First-principles data

RPBE//rev-vdW-DF2 predicts that the reaction Al(acac)Cl* → Al(acac)* + Cl* on Al-terminated RuAl(100) (acac: acetylacetonate) (remark: this method puts whole depositions too far uphill) has a reaction energy at infinite separation of the adsorbed species of 0.56 eV.
rev-vdW-DF2//PBE0-D3(BJ) gives the gas-phase reaction Pt(CH3)2(CO)2 → Pt(CO)2 + C2H6 (remark: not checked against measurements) a heat of reaction, ΔH, at 298 K of -12.0 kJ mol⁻¹.
HSE06 gives the H-As pair (H_{i}–As_{Si}) in 4H-SiC (P6_3mc) (in its lowest form at each charge) (remark: the pair may not be bound; its two charges lie on unlike sites or axes; not checked against measurements) a charge-state transition level (+2/0) referenced to the VBM of 1.37 eV, a pressure derivative of the (+2/0) level position above the valence-band maximum of 1 meV/GPa and a pressure coefficient of the depth of the (+2/0) charge transition level below the conduction band edge of 1 meV/GPa.
PBEsol at r2SCAN's lattice predicts that H at an interstitial site (H_{i}) in B1 MgO (charge -1, Td symmetry, local vibrational mode: the only one, 3-fold degenerate) has an ω_harm of 1680 cm-1.
ωB97X-D3(BJ) gives gaseous RhBr⁻ (doublet, anion of: rhodium monobromide) a zero-point energy EZP of 0.012 eV and a harmonic frequency ωe of 202 cm-1.
r2SCAN gives the shifted antiphase boundary on (110) in GaSb (F-43m) (after sliding sideways from the ideal structure, repeated every 30 Å) (remark: not checked against measurements; a shift away from the gap comes only from the repetition) a calculated band gap reduction of 0.092 eV, a VBM shift relative to the perfect crystal of 0.128 eV and a ΔEc relative to the perfect crystal (positive = higher in energy) of 0.037 eV.
PBEsol on rescaled r2SCAN geometries (VASP) gives interstitial Pt at the coherent twin boundary on (111) in Ge (Fd-3m) (charge 0, relative to its lowest site in the bulk) (remark: not checked against measurements) a segregation energy at a site with 6 germanium neighbours, 1.6 Å from the fault centre of -0.141 eV.
PBEsol predicts that Re at a substitutional site (ReCu) in Cu (Fm-3m) (remark: this method missed its lab check) has a V_rel of 4.4 Å³, a strain derivative of the formation energy under tensile biaxial strain in the (111) plane of -59 meV/% and a strain derivative of the defect formation energy under uniaxial tension along [100] of -8 meV/%.
r2SCAN+SOC + Boltzmann transport with a constant mean free path predicts that beta-NiAs2 (r2SCAN structure, axes c < a < b) (remark: not checked against measurements) has a transverse Lorentz-force magnetoresistance Δρ/ρ (mean over three axes, B × MFP = 100 T nm) of 1.8 %, a transverse Lorentz-force magnetoresistance Δρ/ρ (mean over three axes, B × MFP = 1000 T nm) of 43 %, a longitudinal orbital MR (three-axis average, field × mean free path = 100 T nm) of 0.44 % and a longitudinal orbital MR (three-axis average, field × mean free path = 1000 T nm) of 11 %.
ωB97M-V/SMD//B3LYP-D4 gives the aqueous cleavage of the Si-O bond of Si(OH)2-O in the ring Si(OH)2O(SiH2O)3 (a cluster model of SiO2) by water (3 further explicit waters, in pure water, associative path) (remark: this method missed its lab check; in ωB97M-V/SMD it lies below a neighboring minimum, so is no barrier from that side) a relative Gibbs energy of TS2 (2 H transfers, 25 °C, separated reactants = 0) of 83.4 kJ mol⁻¹ and a Gibbs energy of the third activated complex (breaking of the Si-O bond and transfer of H) minus that of the separated reactants at 25 °C of 86.1 kJ mol⁻¹.
RPBE//rev-vdW-DF2 gives Ir(CH2CHCH2)* + O* -> Ir(CH2CCH2)* + OH* on Ir (211) (remark: this method puts whole depositions too far uphill) a reaction energy at infinite separation of the adsorbed species of 0.28 eV.
r2SCAN predicts that ZrO2 in the tetragonal P42/nmc structure with Sc replacing 6.25% of the cations, charge-balanced by vacancies on 1.56% of the O sites (stress-free, one quasi-random Zr30Sc2O63 cell) (remark: the same calculation in r2SCAN+rVV10 missed its lab check) has an E − E_Pca2_1 of 15.8 meV per formula unit.
r2SCAN on r2SCAN+rVV10 geometries predicts that a Hf atom (bonded to 4 Cl, and to F of the surface) of intact adsorbed HfCl4 on F-covered Si(100)-p(2×1) with all dimers doubly occupied (one F per dimer Si) (coverage 0.85 per nm²) (remark: at best metastable, as a reacted form is lower; less sure, as electrons probably drifted into a level that the hole pulls down) has a QTAIM charge of Hf in the presence of the core hole, including the hole's charge of 2.35 e and a Bader electrons gained by the adsorbate upon core-hole creation (overestimates the charge transfer) of 0.14.
HSE06 predicts that the N-N pair (N_{i}–N_{i}) in hexagonal GaN (charge +1, spin 1/2, about C1 symmetry, nucleus: Ga with 4 N at 1.91 to 1.95 Å, 2.73 Å from the atom with the most spin) (remark: the isotropic part lacks core polarization) has a ⁶⁹Ga isotropic hyperfine coupling of 72.6 MHz and an anisotropic part (A∥ − a_iso)/2 of the ⁶⁹Ga hyperfine interaction of 6.62 MHz.
r2SCAN gives a Ga atom (bonded to 4 O; 3.79 Å from the defect) at interstitial H (charge -1; as a hydroxyl; nearest metals Ga at 2.4 Å, In at 2.7 Å, In at 2.8 Å, In at 2.8 Å and In at 3.2 Å) in amorphous oxide of In and Ga in the atomic ratio 2:1 (remark: not checked against measurements; a learned potential made the glass; it may ionize in a larger cell; metals trap two of the electrons, and in HSE06 such forms are almost never as stable as charge +1; without the cell's charged background, about 0.2 eV higher per unit of positive charge; with the core hole its sign may differ) a Ga 1s binding energy shift without final-state effects, relative to the Ga average in the defect-free film of 0.07 eV and a Ga 1s binding energy shift without final-state effects, relative to the same atom in the absence of the defect of 0.07 eV.
r2SCAN+rVV10 predicts that pseudomorphic Os on Pt(111) has an epitaxial strain vs. relaxed hcp (0001) of the film material (tension > 0) of 1.7 %.